| compound | system | functional | remark | net Bader charge of the reacting Al atom at the TS [e] |
|---|---|---|---|---|
| a-Al2O3 with an OH site density of 7.2 sites/nm² | reaction CH3O3S* + H2 → MeSO3H + H* at a full inhibitor layer of methanesulfonic acid (bound by MeSO3H + OH* → CH3SO3* + H2O; 3.6 per nm²), simulation cell cross-section 1.11 nm² | r²SCAN+rVV10 | one patch of a glass that a learned potential made; the reference surface relaxed to a lower form; the slab has a lower form | 2.56 |